Calculated properties

Formula; Space group; Case; Functional; Remark; Result
B2 AlNi; Pm-3m; +4.5% biaxial strain in the (111) plane; r²SCAN; -; "average DOS within approximately ±0.2 eV of the Fermi level 0.428 states/eV per atom; average band velocity magnitude at EF 7.171 10⁵ m/s; E(ε) − E(0) 53.10 meV atom⁻¹; average in-plane stress (σxx + σyy)/2 (tensile > 0) 15.09 GPa"
CoPt2NiAl4; Amm2; +4.5% biaxial strain in the (001) plane, other dimensions held; GGA-PBEsol; -; "average DOS within approximately ±0.2 eV of the Fermi level 0.550 states/eV per atom; E(ε) − E(0) 62.48 meV atom⁻¹; average in-plane stress (σxx + σyy)/2 (tensile > 0) 15.12 GPa"
In4BSb5; R3m; -; vdW-DF; -; average DOS within approximately ±0.2 eV of the Fermi level 0.107 states/eV per atom
SiTeBr2; C2/m; -; r²SCAN; doubtful; average DOS within approximately ±0.2 eV of the Fermi level 0.238 states/eV per atom
TaC; F-43m; -; RPBE; -; "average DOS within approximately ±0.2 eV of the Fermi level 0.366 states/eV per atom; average band velocity magnitude at EF 6.822 10⁵ m/s"
TaMoSe2Te2; P-6m2; -; rev-vdW-DF2; -; average DOS within approximately ±0.2 eV of the Fermi level 0.587 states/eV per atom
Ge2SbGaTe5; P3m1; -; PBE+SOC; -; average DOS within approximately ±0.2 eV of the Fermi level 0.295 states/eV per atom
TiHfCN; P4/mmm; -; GGA-PBE; -; "average DOS within approximately ±0.2 eV of the Fermi level 0.293 states/eV per atom; average band velocity magnitude at EF 6.701 10⁵ m/s; GH 190.2 GPa; VRH-averaged elastic modulus E 458.0 GPa; elastic stiffness c11 525.2 GPa; elastic stiffness c12 165.3 GPa"